DFT results

compound; space group; method; heat of formation [eV per atom]
CrRhCa₃O₆; R3̄c, no. 167; PBE+U; -2.6